{"formula": "amorphous InGaZnO4 generated with a cooling rate of 270 K/ps", "case": "Zn atom (bonded to 4 O; 3.01 Å from the defect) at interstitial H (charge -1; as a hydroxyl; nearest metals Zn at 2.4 Å, Zn at 2.4 Å, In at 2.5 Å, Ga at 2.6 Å and In at 2.6 Å)", "xc": "r²SCAN", "remark": "not checked against measurements; a learned potential made the glass; metals trap two of the electrons, and in HSE06 such forms are almost never as stable as charge +1; without the cell's charged background, about 0.2 eV higher per unit of positive charge; with the core hole its sign may differ", "initial-state Zn 1s binding-energy shift (relative to its element's mean in the defect-free film) [eV]": 0.01, "initial-state Zn 1s binding-energy shift (relative to the same atom without the defect) [eV]": -0.07}